Computed values

Q: What does HSE06@PBE give for neutral O in an interstitial position (O_i) in ordered Ge0.75Si0.25 [P3m1, trigonal] (32 atoms per supercell)?
A: The calculated widest gap near the Fermi level is 0.738 eV and the calculated gap between filled and empty levels is 0.738 eV.

Task: estimate the PBEsol result for the (11-20) facet of strontium silicide (SrSi2) [P-3m1, trigonal] (thickness t = 4.0 Å).
Answer: surface energy 0.83 J/m²

Task: estimate the LDA result for a neutral missing Ti atom (v_Ti) in ordered Zr0.5Ti0.5Si [P2_1/m, monoclinic] (32 atoms per supercell).
Answer: density of states within about 0.4 eV of the Fermi level 0.446 states/eV per atom

Task: estimate the HSE06@PBE result for the (10-10) facet of lithium gold fluoride (LiAuF6) [R-3, rhombohedral] (thickness t = 5.8 Å).
Answer: calculated band gap 2.88 eV

Task: estimate the PBEsol result for a neutral missing Te atom (v_Te) (next to 3 Bi) in a sheet of GeBi2Te4 (28 atoms per supercell).
Answer: height between the outermost atoms 11.05 Å, mean outward shift of the defect site's first shell of neighbours -0.100 Å and largest shift of a host atom 0.159 Å

Q: What does PBE give for a neutral Sn antisite on the Se site (Sn_Se) in CdSnSeTe [R3m, rhombohedral] (28 atoms per supercell)?
A: The mean outward shift of the defect site's first shell of neighbours is 0.045 Å and the largest shift of a host atom is 0.140 Å.

Task: estimate the PBE result for a Ta-on-Zr substitution (Ta_Zr) in ordered Hf0.5Zr0.25Ti0.25O2 [P-42m, tetragonal] (1 out of 4) (remark: doubtful: it includes the strain energy of another functional's geometry).
Answer: substitution energy 2.97 eV

Q: What does PW91 give for the (001) surface of LiAlO2 [P41212] (4.7 Å film)?
A: The electron affinity is 2.62 eV.

Task: estimate the r2SCAN result for the (001) facet of CoNiAl2 intermetallic [P2_1, monoclinic] (thickness t = 4.6 Å).
Answer: density of states within about 0.2 eV of the Fermi level 0.758 states/eV per atom

Task: estimate the LDA result for InAl4Sb5 [R3m] (remark: doubtful: it includes the strain energy of another functional's geometry).
Answer: energy of formation -0.17 eV per atom

Q: What does PET-OMAD-S (machine-learned potential) give for a Cl-on-S substitution (Cl_S) (next to 1 Mo and 2 Ta) in tantalum molybdenum rhenium sulfide (TaMo2ReS8) [Pmm2, orthorhombic] (1 out of 16) (remark: doubtful: it includes the strain energy of another functional's geometry)?
A: The substitution energy is -0.32 eV.

Task: estimate the PBE result for a Ge-on-Al substitution (Ge_Al) (next to 3 N) in ordered In1.5Al1.5N2P [P3m1, trigonal] (Ge doping level: 11.1%).
Answer: density of states within about 0.4 eV of the Fermi level 0.095 states/eV per atom

Q: What does LDA give for a Ga-on-Cd substitution (Ga_Cd) (next to 3 Se and 1 Te) in ordered CdS0.25Se0.25Te0.5 [R3m, rhombohedral] (1 out of 16) (remark: doubtful: it includes the strain energy of another functional's geometry)?
A: The substitution energy is 0.74 eV.

Q: What does LDA give for Fe3CoPtNi intermetallic [P3m1, trigonal]?
A: The density of states within about 0.4 eV of the Fermi level is 0.989 states/eV per atom, the spin polarisation near the Fermi level is -7.16 % and the largest spin moment on one atom is 2.500 μB.

In the lab, KF (Fm-3m) shows an ionisation energy of 10.44 eV (photoelectric threshold).
Task: estimate the PBEsol result for the (001) facet of potassium fluoride (KF) [Fm-3m, cubic] (thickness t = 10.8 Å).
Answer: ionization potential 5.80 eV

Q: What does PBEsol+D3 give for an isolated sheet of Bi3SbTe6 [Cm, monoclinic] (1-layer slab)?
A: The hole mass (harmonic mean over directions) is 0.470 m_e.

Q: What does PBE give for a neutral missing Mo atom (v_Mo) (next to 3 S and 3 Se) in ordered W0.5Mo0.5SSe [P3m1, trigonal] (36-site supercell, all Δμ = 0 relative to the elemental phases) (remark: doubtful: it includes the strain energy of another functional's geometry)?
A: The defect formation energy is 5.32 eV.

Q: What does PBEsol give for a neutral missing Zn atom (v_Zn) (site 2 of 4) in magnesium zinc oxide (MgZn2O3) [P3m1, trigonal] (36 atoms per supercell)?
A: The mean outward shift of the defect site's first shell of neighbours is 0.274 Å and the largest shift of a host atom is 0.391 Å.

Q: What does PBE give for Mg3Hf3Tl2 intermetallic [Amm2, orthorhombic]?
A: The density of states within about 0.4 eV of the Fermi level is 0.621 states/eV per atom.

Task: estimate the PET-OMat-S (machine-learned potential) result for iron nickel silicide (FeNiSi2) [P2_1, monoclinic].
Answer: bulk modulus 206 GPa

Q: What does PBEsol give for F substituting for O in hexagonal LiO [P63/mmc] (1 in 16)?
A: The net spin moment of the cell is 0.989 μB and the largest spin moment on one atom is 0.167 μB.

Q: What does PBEsol give for ordered Zr0.5Ti0.5N [P-6m2, hexagonal]?
A: The volume is 10.6 Å³ per atom.

Task: estimate the MACE-MPA-0 (machine-learned potential) result for rhenium tungsten oxide (ReW2O9) [P-3m1, trigonal].
Answer: volume 14.1 Å³ per atom

Q: What does WC give for the (11-20) surface of SnSi2Ge3 [P3m1] (8.0 Å film, hydrogen-capped)?
A: The ionization potential is 4.40 eV.

Q: What does PBEsol give for a Hf-on-Ta substitution (Hf_Ta) in ordered Ta0.5Nb0.5Co2 [F-43m, cubic] (1 out of 4)?
A: The density of states within about 0.4 eV of the Fermi level is 1.419 states/eV per atom and the spin polarisation near the Fermi level is -6.93 %.

Q: What does PBEsol give for a Cd-on-Ag substitution (Cd_Ag) (next to 10 Ag and 2 Cu) in Ag4Cu3Al intermetallic [Pmm2, orthorhombic] (Cd doping level: 25%)?
A: The density of states within about 0.4 eV of the Fermi level is 0.308 states/eV per atom.

Q: What does PBEsol give for a Pb-on-Pt substitution (Pb_Pt) in L10 PtPd [P4/mmm, tetragonal] (biaxial ε_∥ = -0.5% on (001), 6.25% Pb) (remark: doubtful)?
A: The density of states within about 0.4 eV of the Fermi level is 1.391 states/eV per atom.

Q: What does PBEsol give for Pd2Au3 intermetallic [C2/m, monoclinic] (remark: doubtful)?
A: The density of states within about 0.2 eV of the Fermi level is 0.419 states/eV per atom.

Task: estimate the HSE06@PBE result for ordered Na0.5Li0.5CaHSiO4 [P1, triclinic].
Answer: calculated band gap 6.56 eV

Task: estimate the PBEsol result for the (010) facet of Nb2W3 intermetallic [Fmmm, orthorhombic] (thickness t = 6.8 Å).
Answer: calculated band gap 0.00 eV

Q: What does LDA give for the (11-20) surface of ScGaN2 [P3m1] (5.1 Å film)?
A: The ionization potential is 4.39 eV.

Q: What does PBE give for Si2C(001) surface [Fd-3m, cubic] (thickness t = 10.1 Å)?
A: The density of states within about 0.2 eV of the Fermi level is 0.355 states/eV per atom.